First-principles data

NbWS4 in Cm (-3% uniaxial strain along [010]) was studied in r2SCAN+D3(BJ), where its mean density of states in a window of roughly ±0.2 eV centred on EF equals 0.439 states/eV per atom, its strain energy per atom equals 12.00 meV/atom and its tension-positive uniaxial stress equals -6.935 GPa.
HfN₂Ta in P-6m2 was studied in RPBE, where its mean density of states in a window of roughly ±0.2 eV centred on EF equals 0.334 states/eV per atom and its average vF equals 4.788 10⁵ m/s.